{"formula": "Zr3MoC4", "sg": "No. 139", "xc": "PET-MAD-S 1.6 (machine-learned potential)", "formation energy [eV/atom]": -0.75}
{"formula": "MgCo2B2", "sg": "No. 139", "xc": "TM", "formation energy [eV/atom]": -0.29}
{"formula": "NaScAg2Cl6", "sg": "No. 146", "xc": "DFT-r2SCAN", "formation energy [eV/atom]": -1.63}
{"formula": "Ba2SrCaS4", "sg": "No. 10", "xc": "DFT-PBEsol", "formation energy [eV/atom]": -2.14}
{"formula": "TaMnPtRh", "sg": "No. 119", "xc": "DFT-r2SCAN", "formation energy [eV/atom]": -0.63}
{"formula": "Li2MgZnF6", "sg": "No. 123", "xc": "r²SCAN+D4", "remark": "doubtful: it includes the strain energy of another functional's geometry", "formation energy [eV/atom]": -3.00}
{"formula": "Fe4Co2PdNi3", "sg": "No. 38", "xc": "BEEF-vdW", "remark": "doubtful: it includes the strain energy of another functional's geometry", "formation energy [eV/atom]": -0.01}
{"formula": "La2Ir3CuAl4", "sg": "No. 115", "xc": "DFT-r2SCAN", "formation energy [eV/atom]": -0.80}
{"formula": "Y2SnN", "sg": "No. 194", "xc": "DFT-r2SCAN", "formation energy [eV/atom]": -1.32}
{"formula": "FeAlSi2", "sg": "Cmcm", "xc": "DFT-HSE06", "remark": "doubtful: it includes the strain energy of another functional's geometry", "formation energy [eV/atom]": -0.01}
{"formula": "UPt4Sn", "sg": "F-43m", "xc": "DFT-HSE06", "formation energy [eV/atom]": -0.75}
{"formula": "FeIr2Ge", "sg": "No. 225", "xc": "rSCAN", "remark": "doubtful: it includes the strain energy of another functional's geometry", "formation energy [eV/atom]": -0.05}
{"formula": "MgAl2S4", "sg": "R-3m", "xc": "vdW-DF3-opt2", "formation energy [eV/atom]": -1.34}
{"formula": "NbTiCSi", "sg": "No. 160", "xc": "PET-MAD-S 1.6 (machine-learned potential)", "formation energy [eV/atom]": -0.70}
{"formula": "TaCu3Al2", "sg": "No. 194", "xc": "DFT-PBEsol", "formation energy [eV/atom]": -0.16}
{"formula": "ZrMnRh2", "sg": "No. 123", "xc": "DFT-PBEsol", "formation energy [eV/atom]": -0.55}
{"formula": "SiSe", "sg": "No. 186", "xc": "DFT-r2SCAN", "remark": "doubtful: it includes the strain energy of another functional's geometry", "formation energy [eV/atom]": 0.31}
{"formula": "AlHfTi2N4", "sg": "No. 10", "xc": "RPA@r²SCAN", "formation energy [eV/atom]": -1.57}
{"formula": "PSnF7", "sg": "No. 2", "xc": "optPBE-vdW", "formation energy [eV/atom]": -2.59}
{"formula": "AlNbO4", "sg": "No. 18", "xc": "DFT (LDA)", "remark": "doubtful: it includes the strain energy of another functional's geometry", "formation energy [eV/atom]": -3.15}
{"formula": "Pb2MgSn2Te5", "sg": "No. 166", "xc": "TPSS", "remark": "doubtful: it includes the strain energy of another functional's geometry", "formation energy [eV/atom]": -0.46}
{"formula": "Ta5Co", "sg": "No. 123", "xc": "MACE-MPA-0 (machine-learned potential)", "formation energy [eV/atom]": -0.04}
{"formula": "Ba4ZnCuF12", "sg": "C2/m", "xc": "DFT-PBEsol", "formation energy [eV/atom]": -3.20}
{"formula": "SrAgO2", "sg": "No. 123", "xc": "SevenNet-l3i5 (machine-learned potential)", "formation energy [eV/atom]": -1.46}
{"formula": "YCuPbS3", "sg": "No. 11", "xc": "DFT-HSE06", "formation energy [eV/atom]": -1.27}
{"formula": "PbHg4S3Se2", "sg": "No. 44", "xc": "r²SCAN+rVV10", "formation energy [eV/atom]": -0.25}
{"formula": "Zr5Zn", "sg": "No. 123", "xc": "DFT (LDA)", "remark": "doubtful: it includes the strain energy of another functional's geometry", "formation energy [eV/atom]": -0.08}
{"formula": "Nb2CoAl4", "sg": "No. 8", "xc": "DFT-PBEsol", "formation energy [eV/atom]": -0.24}
{"formula": "InGaAl8As4Sb6", "sg": "No. 6", "xc": "DFT-r2SCAN", "formation energy [eV/atom]": -0.34}
{"formula": "Ga6NAs5", "sg": "P3m1", "xc": "DFT-PBEsol", "formation energy [eV/atom]": -0.19}
{"formula": "Ti3Pt2Ni", "sg": "No. 11", "xc": "DFT-HSE06", "remark": "doubtful: it relaxed to a cell whose proportions differ from the given one's by over 8%", "formation energy [eV/atom]": -0.84}
{"formula": "YRuAu", "sg": "Imma", "xc": "PET-OMat-S (machine-learned potential)", "formation energy [eV/atom]": -0.43}